Simulation summary

Within HSE06 hybrid DFT, the (100) surface of CsPbBr3 (Cmcm) (6.7 Å film) is found to have a mean nearest-neighbor separation of 3.070 Å, a film thickness measured between the outermost atomic centers of 6.779 Å and a min. internuclear distance of 2.825 Å.